Calculations on Cs3SbBr6 in Fm-3m with PET-OMat-S (machine-learned potential) yield a formation energy per atom of -1.47 eV per atom.

With r2SCAN+D3(BJ), we obtain for AsS2 in P63/mmc (remark: doubtful: it relaxed to a cell whose proportions differ from the given one's by over 8%) a formation energy per atom of 0.27 eV per atom.

Calculations on monoclinic Rb$_3$Nb$_2$S$_{11}$ in C2/c with r²SCAN (remark: doubtful: it includes the strain energy of another functional's geometry) yield a formation energy per atom of -1.03 eV per atom.

Calculations on Ti2VNi3 in R-3m with RPA@r2SCAN yield a formation energy per atom of -0.26 eV per atom.